First-principles data

At the DFT-PBE level, zinc-blende magnesium telluride shows an average electron effective mass of 0.17 m₀.

According to DFT-PBE, PtSi5C5Sn (No. 156) (remark: doubtful: it includes the strain energy of another functional's geometry) has an enthalpy of formation of 0.08 eV atom⁻¹.